DFT results

zinc monoxide, fluorine–fluorine complex (F(O)–F(O)) by r2SCAN meta-GGA → association energy (> 0 is attractive) for F(O)^{+} + F(O)^{+} -> (F(O)-F(O))^{2+} -0.48 eV